compound	space group	method	result
BaIn2Se2S2	No. 66	r2SCAN+rVV10	hole mass (along c) 0.45 m_e; hole mass (along a) 1.6 m_e; hole mass (along b) 4.5 m_e
Pd3PtAu4	No. 139	r2SCAN	colour CIELAB (L*) 81; colour CIELAB (a*) 1; colour CIELAB (b*) 6; colour CIELAB (C*) 6
PbFe2(AsO4)2(OH)2	No. 12	r2SCAN+U	gap slope with pressure -5.0 meV/GPa; calculated gap slope with log volume 0.47 eV; calculated least direct gap slope with log volume 0.29 eV; log moment slope with log volume 0.06; hydrostatic bulk modulus 94.3 GPa
ordered Ti2Ga0.5Al2.5	No. 83	r2SCAN	permittivity at 633 nm (ε1) 1.2; permittivity at 633 nm (ε2) 20
chalcopyrite silver gallium selenide	-	r2SCAN+rVV10	hole mass (in the ab plane) 0.84 m_e; hole mass (along c) 0.32 m_e
chalcopyrite lithium gallium telluride	-	r2SCAN+rVV10	distance to the next valence band 0.13 eV
BaRhIrSb2	No. 119	r2SCAN+rVV10	colour CIELAB (L*) 71; colour CIELAB (a*) 4; colour CIELAB (b*) 5; colour CIELAB (C*) 6
YCuMgSe3	No. 11	r2SCAN	field gradient Vzz (Y) -4.30 ×10²¹ V/m²; field gradient's asymmetry (Y) 0.92; field gradient Vzz (Cu) -0.44 ×10²¹ V/m²; field gradient's asymmetry (Cu) 0.48; quadrupole coupling size (Cu) 2.34 MHz; highest NQR line (Cu) 1.21 MHz
NaLi3BaB6O12	No. 148	HSE06	calculated least direct gap 7.16 eV; calculated band gap with spin-orbit coupling 7.16 eV
Sc2GeO5	No. 15	r2SCAN	electron mass (at 40° from the normal to the bc plane) 0.82 m_e; electron mass (along b) 1.8 m_e; electron mass (at 40° from c) 1.9 m_e
Sc6Mg2C	No. 225	r2SCAN	permittivity at 633 nm (ε1) -2.1; permittivity at 633 nm (ε2) 12
Pd5CuAu6	No. 71	r2SCAN	resistivity times mean free path along worst axis 13.1 ×10⁻¹⁶ Ω m²